{"compound": "Sr3Zn2Sn2", "space_group": "Immm", "method": "DFT (PBEsol)", "formation energy [eV per atom]": -0.52}
{"compound": "Pt5Au3", "space_group": "R-3m", "method": "DFT (PBEsol)", "remark": "doubtful", "density of states within about 0.2 eV of the Fermi level [states/eV per atom]": 0.842}
{"compound": "HfNbCrN3", "space_group": "C2/c", "method": "MS-PBEl", "remark": "doubtful: it includes the strain energy of another functional's geometry", "energy relative to the Imm2 order [meV/atom]": -10.73}
{"compound": "Ti10ON", "space_group": "P-1", "system": "+2% uniaxial strain along [001], other dimensions held", "method": "DFT (r2SCAN)", "mean distance to the nearest neighbour [Å]": 2.073, "shortest distance from Ti to its first shell of neighbours [Å]": 2.060, "longest distance from Ti to its first shell of neighbours [Å]": 2.112}